DFT results

compound & case & method & remark & E_bind (>0 = bound) relative to free NH2•, charge 0 before and after [eV] & binding energy (positive if bound) relative to a free NH2 radical (Fermi level at the VBM of 4H-SiC) [eV] & binding energy (positive if bound) relative to a free NH2 radical (Fermi level at mid-gap of 4H-SiC) [eV] & binding energy (positive if bound) relative to a free NH2 radical (Fermi level at the CBM of 4H-SiC) [eV] \\
\hline
Si dangling bond (backed by three C) with added NH2 near the interface of Al2O3 on 4H-SiC(0001) & at a depth of 0.9 Å in 4H-SiC, measured from interface 1 between its Si face (0001) and Al2O3 & HISS & one site in one model; the site was built around H, so may be tight; a lower structure may be missing; the passivant also bonds to other atoms; its depth differs with its charge; not checked against measurements & 3.88 & 1.91 & 3.75 & 3.21 \\